Computed values

We ran RPBE on interstitial F at the coincidence interface of RuAl(110) with Ti-terminated TiN(111) (areal solute density 1/1.64 nm⁻², commensurate 13:21 surface cells, θ = 11.3°, ε(TiN) = 1.7%, -1.2%) (remark: the same calculation in r2SCAN missed its lab check; an idealized interface, with no sites tried inside the TiN; the conductor would break within itself first) and found that its change in ideal work of separation per segregant atom, Rice-Wang thermodynamic model, segregant on the TiN fracture surface (negative if embrittling) is -3.41 eV.